Simulation summary

compound & space group & functional & calculated band gap [eV] \\
\hline
Ag$_2$AlTe$_3$ & Cc, no. 9 & HSE06 & 0.0 \\
KNa$_2$Zn$_2$F$_7$ & I4/mmm, no. 139 & HSE06 & 6.4 \\
Cs$_2$NbSeBr$_5$ & I4mm, no. 107 & HSE06 & 2.2 \\
RbCuPuTeSe2 & P21/m & HSE06 & 0.0 \\